DFT results

DFT (r2SCAN) predicts that Sr2Cu3O4Cl2 (space group I4/mmm) has a phonon free energy at 50 K of 46 meV atom⁻¹, a phonon free energy at 100 K of 43 meV atom⁻¹, a phonon free energy at 200 K of 28 meV atom⁻¹, a phonon free energy at 298 K of 4 meV atom⁻¹, a phonon free energy at 600 K of -111 meV atom⁻¹ and a phonon free energy at 1000 K of -320 meV atom⁻¹. DFT (r2SCAN) gives Li2O (dilithium oxide) (space group P42/mnm, tetragonal) a phonon free energy at 50 K of 80 meV atom⁻¹, a phonon free energy at 100 K of 79 meV atom⁻¹, a phonon free energy at 200 K of 75 meV atom⁻¹, a phonon free energy at 298 K of 64 meV atom⁻¹, a phonon free energy at 600 K of -2 meV atom⁻¹ and a phonon free energy at 1000 K of -144 meV atom⁻¹. DFT (r2SCAN) predicts that Gd3Y13O24 (space group C2, monoclinic) has a phonon free energy at 50 K of 58 meV atom⁻¹, a phonon free energy at 100 K of 57 meV atom⁻¹, a phonon free energy at 200 K of 48 meV atom⁻¹, a phonon free energy at 298 K of 31 meV atom⁻¹, a phonon free energy at 600 K of -60 meV atom⁻¹ and a phonon free energy at 1000 K of -236 meV atom⁻¹. DFT (r2SCAN) predicts that Nowotny–Juza lithium zinc nitride has a phonon free energy at 50 K of 68 meV atom⁻¹, a phonon free energy at 100 K of 66 meV atom⁻¹, a phonon free energy at 200 K of 59 meV atom⁻¹, a phonon free energy at 298 K of 44 meV atom⁻¹, a phonon free energy at 600 K of -37 meV atom⁻¹ and a phonon free energy at 1000 K of -201 meV atom⁻¹. r2SCAN+U gives Ba4LaMn3O12 (space group R-3m, rhombohedral) a phonon free energy at 50 K of 53 meV atom⁻¹, a phonon free energy at 100 K of 50 meV atom⁻¹, a phonon free energy at 200 K of 36 meV atom⁻¹, a phonon free energy at 298 K of 14 meV atom⁻¹, a phonon free energy at 600 K of -93 meV atom⁻¹ and a phonon free energy at 1000 K of -291 meV atom⁻¹. r2SCAN+rVV10 gives Bi2MgSe4 (space group R-3m, rhombohedral) a phonon free energy at 50 K of 21 meV atom⁻¹, a phonon free energy at 100 K of 15 meV atom⁻¹, a phonon free energy at 200 K of -12 meV atom⁻¹, a phonon free energy at 298 K of -50 meV atom⁻¹, a phonon free energy at 600 K of -211 meV atom⁻¹ and a phonon free energy at 1000 K of -484 meV atom⁻¹. r2SCAN+U gives HoMnO3 (space group Pnma) a phonon free energy at 50 K of 63 meV atom⁻¹, a phonon free energy at 100 K of 61 meV atom⁻¹, a phonon free energy at 200 K of 52 meV atom⁻¹, a phonon free energy at 298 K of 35 meV atom⁻¹, a phonon free energy at 600 K of -53 meV atom⁻¹ and a phonon free energy at 1000 K of -226 meV atom⁻¹. r2SCAN+rVV10 gives HgCdS2 (space group P3m1, trigonal) a phonon free energy at 50 K of 28 meV atom⁻¹, a phonon free energy at 100 K of 20 meV atom⁻¹, a phonon free energy at 200 K of -6 meV atom⁻¹, a phonon free energy at 298 K of -43 meV atom⁻¹, a phonon free energy at 600 K of -199 meV atom⁻¹ and a phonon free energy at 1000 K of -465 meV atom⁻¹. r2SCAN+rVV10 gives lucabindiite (KAs4O6Cl) a phonon free energy at 50 K of 58 meV atom⁻¹, a phonon free energy at 100 K of 55 meV atom⁻¹, a phonon free energy at 200 K of 39 meV atom⁻¹, a phonon free energy at 298 K of 15 meV atom⁻¹, a phonon free energy at 600 K of -94 meV atom⁻¹ and a phonon free energy at 1000 K of -295 meV atom⁻¹. r2SCAN+rVV10 predicts that C8H16N2O8S2 (space group P-1, triclinic) has a phonon free energy at 50 K of 204 meV atom⁻¹, a phonon free energy at 100 K of 203 meV atom⁻¹, a phonon free energy at 200 K of 197 meV atom⁻¹, a phonon free energy at 298 K of 187 meV atom⁻¹, a phonon free energy at 600 K of 137 meV atom⁻¹ and a phonon free energy at 1000 K of 33 meV atom⁻¹. DFT (r2SCAN) predicts that Dy2Cu(SO4)2(TeO3)2 (space group P-1) has a phonon free energy at 50 K of 79 meV atom⁻¹, a phonon free energy at 100 K of 77 meV atom⁻¹, a phonon free energy at 200 K of 67 meV atom⁻¹, a phonon free energy at 298 K of 49 meV atom⁻¹, a phonon free energy at 600 K of -37 meV atom⁻¹ and a phonon free energy at 1000 K of -205 meV atom⁻¹. r2SCAN+rVV10 gives Mn(SeO4)2 (space group C2/m, monoclinic) a phonon free energy at 50 K of 77 meV atom⁻¹, a phonon free energy at 100 K of 75 meV atom⁻¹, a phonon free energy at 200 K of 64 meV atom⁻¹, a phonon free energy at 298 K of 47 meV atom⁻¹, a phonon free energy at 600 K of -38 meV atom⁻¹ and a phonon free energy at 1000 K of -205 meV atom⁻¹. DFT (r2SCAN) predicts that RbSc(SeO3)2 (space group P63mc) has a phonon free energy at 50 K of 61 meV atom⁻¹, a phonon free energy at 100 K of 58 meV atom⁻¹, a phonon free energy at 200 K of 44 meV atom⁻¹, a phonon free energy at 298 K of 23 meV atom⁻¹, a phonon free energy at 600 K of -81 meV atom⁻¹ and a phonon free energy at 1000 K of -274 meV atom⁻¹. DFT (r2SCAN) predicts that Sr2V2O7 (distrontium divanadate) (space group C2/m, monoclinic) has a phonon free energy at 50 K of 67 meV atom⁻¹, a phonon free energy at 100 K of 65 meV atom⁻¹, a phonon free energy at 200 K of 52 meV atom⁻¹, a phonon free energy at 298 K of 32 meV atom⁻¹, a phonon free energy at 600 K of -65 meV atom⁻¹ and a phonon free energy at 1000 K of -248 meV atom⁻¹. DFT (r2SCAN) predicts that Al(IO3)3 (aluminium iodate) (space group P63, hexagonal) has a phonon free energy at 50 K of 70 meV atom⁻¹, a phonon free energy at 100 K of 68 meV atom⁻¹, a phonon free energy at 200 K of 58 meV atom⁻¹, a phonon free energy at 298 K of 40 meV atom⁻¹, a phonon free energy at 600 K of -50 meV atom⁻¹ and a phonon free energy at 1000 K of -223 meV atom⁻¹. DFT (r2SCAN) gives Cu4HfSe4 (space group I-42m, tetragonal) a phonon free energy at 50 K of 25 meV atom⁻¹, a phonon free energy at 100 K of 19 meV atom⁻¹, a phonon free energy at 200 K of -4 meV atom⁻¹, a phonon free energy at 298 K of -39 meV atom⁻¹, a phonon free energy at 600 K of -190 meV atom⁻¹ and a phonon free energy at 1000 K of -450 meV atom⁻¹. DFT (r2SCAN) gives Y3Co2Ge4 (space group C2/m, monoclinic) a phonon free energy at 50 K of 30 meV atom⁻¹, a phonon free energy at 100 K of 26 meV atom⁻¹, a phonon free energy at 200 K of 8 meV atom⁻¹, a phonon free energy at 298 K of -22 meV atom⁻¹, a phonon free energy at 600 K of -156 meV atom⁻¹ and a phonon free energy at 1000 K of -394 meV atom⁻¹. DFT (r2SCAN) gives ScMnSi (space group P-62m, hexagonal) a phonon free energy at 50 K of 42 meV atom⁻¹, a phonon free energy at 100 K of 40 meV atom⁻¹, a phonon free energy at 200 K of 28 meV atom⁻¹, a phonon free energy at 298 K of 6 meV atom⁻¹, a phonon free energy at 600 K of -103 meV atom⁻¹ and a phonon free energy at 1000 K of -306 meV atom⁻¹. DFT (r2SCAN) gives Bi2(SeO3)3 (bismuth(III) selenite) (space group P21/c, monoclinic) a phonon free energy at 50 K of 60 meV atom⁻¹, a phonon free energy at 100 K of 57 meV atom⁻¹, a phonon free energy at 200 K of 42 meV atom⁻¹, a phonon free energy at 298 K of 20 meV atom⁻¹, a phonon free energy at 600 K of -85 meV atom⁻¹ and a phonon free energy at 1000 K of -281 meV atom⁻¹. r2SCAN+rVV10 gives Ba2GeTe5 (space group Cm, monoclinic) a phonon free energy at 50 K of 15 meV atom⁻¹, a phonon free energy at 100 K of 5 meV atom⁻¹, a phonon free energy at 200 K of -30 meV atom⁻¹, a phonon free energy at 298 K of -77 meV atom⁻¹, a phonon free energy at 600 K of -265 meV atom⁻¹ and a phonon free energy at 1000 K of -574 meV atom⁻¹. r2SCAN+U gives Ca3ZnMnO6 (space group R-3c, rhombohedral) a phonon free energy at 50 K of 61 meV atom⁻¹, a phonon free energy at 100 K of 60 meV atom⁻¹, a phonon free energy at 200 K of 51 meV atom⁻¹, a phonon free energy at 298 K of 35 meV atom⁻¹, a phonon free energy at 600 K of -53 meV atom⁻¹ and a phonon free energy at 1000 K of -226 meV atom⁻¹. DFT (r2SCAN) gives SrCuO2 (space group Cmcm) a phonon free energy at 50 K of 52 meV atom⁻¹, a phonon free energy at 100 K of 50 meV atom⁻¹, a phonon free energy at 200 K of 38 meV atom⁻¹, a phonon free energy at 298 K of 18 meV atom⁻¹, a phonon free energy at 600 K of -84 meV atom⁻¹ and a phonon free energy at 1000 K of -276 meV atom⁻¹. DFT (r2SCAN) predicts that Ga7AlP8 (space group F-43m, cubic) has a phonon free energy at 50 K of 48 meV atom⁻¹, a phonon free energy at 100 K of 46 meV atom⁻¹, a phonon free energy at 200 K of 33 meV atom⁻¹, a phonon free energy at 298 K of 12 meV atom⁻¹, a phonon free energy at 600 K of -94 meV atom⁻¹ and a phonon free energy at 1000 K of -291 meV atom⁻¹. r2SCAN+rVV10 predicts that Rb3Cu2Cl7 (space group Ccce, orthorhombic) has a phonon free energy at 50 K of 24 meV atom⁻¹, a phonon free energy at 100 K of 18 meV atom⁻¹, a phonon free energy at 200 K of -8 meV atom⁻¹, a phonon free energy at 298 K of -44 meV atom⁻¹, a phonon free energy at 600 K of -200 meV atom⁻¹ and a phonon free energy at 1000 K of -467 meV atom⁻¹. r2SCAN+U gives CoAlO3 (space group R-3, rhombohedral) a phonon free energy at 50 K of 91 meV atom⁻¹, a phonon free energy at 100 K of 90 meV atom⁻¹, a phonon free energy at 200 K of 87 meV atom⁻¹, a phonon free energy at 298 K of 79 meV atom⁻¹, a phonon free energy at 600 K of 23 meV atom⁻¹ and a phonon free energy at 1000 K of -105 meV atom⁻¹. r2SCAN+rVV10 gives AgFe2GaTe4 (space group I-42m, tetragonal) a phonon free energy at 50 K of 22 meV atom⁻¹, a phonon free energy at 100 K of 15 meV atom⁻¹, a phonon free energy at 200 K of -12 meV atom⁻¹, a phonon free energy at 298 K of -50 meV atom⁻¹, a phonon free energy at 600 K of -212 meV atom⁻¹ and a phonon free energy at 1000 K of -486 meV atom⁻¹. DFT (r2SCAN) gives Ba2LaRuO6 (space group R-3, rhombohedral) a phonon free energy at 50 K of 50 meV atom⁻¹, a phonon free energy at 100 K of 47 meV atom⁻¹, a phonon free energy at 200 K of 32 meV atom⁻¹, a phonon free energy at 298 K of 8 meV atom⁻¹, a phonon free energy at 600 K of -104 meV atom⁻¹ and a phonon free energy at 1000 K of -309 meV atom⁻¹. r2SCAN+U gives Bi2NiGaO6 (space group R3, rhombohedral) a phonon free energy at 50 K of 55 meV atom⁻¹, a phonon free energy at 100 K of 52 meV atom⁻¹, a phonon free energy at 200 K of 41 meV atom⁻¹, a phonon free energy at 298 K of 21 meV atom⁻¹, a phonon free energy at 600 K of -78 meV atom⁻¹ and a phonon free energy at 1000 K of -266 meV atom⁻¹. r2SCAN+U gives LiMnFeO4 (space group Imma) a phonon free energy at 50 K of 75 meV atom⁻¹, a phonon free energy at 100 K of 74 meV atom⁻¹, a phonon free energy at 200 K of 69 meV atom⁻¹, a phonon free energy at 298 K of 57 meV atom⁻¹, a phonon free energy at 600 K of -13 meV atom⁻¹ and a phonon free energy at 1000 K of -161 meV atom⁻¹. r2SCAN+rVV10 gives BaZnMnTe3 (space group Cmcm, orthorhombic) a phonon free energy at 50 K of 17 meV atom⁻¹, a phonon free energy at 100 K of 9 meV atom⁻¹, a phonon free energy at 200 K of -22 meV atom⁻¹, a phonon free energy at 298 K of -64 meV atom⁻¹, a phonon free energy at 600 K of -240 meV atom⁻¹ and a phonon free energy at 1000 K of -532 meV atom⁻¹. DFT (r2SCAN) predicts that CoAl2Cr3S8 (space group R3m, rhombohedral) has a phonon free energy at 50 K of 49 meV atom⁻¹, a phonon free energy at 100 K of 47 meV atom⁻¹, a phonon free energy at 200 K of 37 meV atom⁻¹, a phonon free energy at 298 K of 18 meV atom⁻¹, a phonon free energy at 600 K of -82 meV atom⁻¹ and a phonon free energy at 1000 K of -271 meV atom⁻¹. DFT (r2SCAN) gives Cu2CdSiSe4 (space group Pmn21, orthorhombic) a phonon free energy at 50 K of 29 meV atom⁻¹, a phonon free energy at 100 K of 24 meV atom⁻¹, a phonon free energy at 200 K of 2 meV atom⁻¹, a phonon free energy at 298 K of -31 meV atom⁻¹, a phonon free energy at 600 K of -175 meV atom⁻¹ and a phonon free energy at 1000 K of -426 meV atom⁻¹.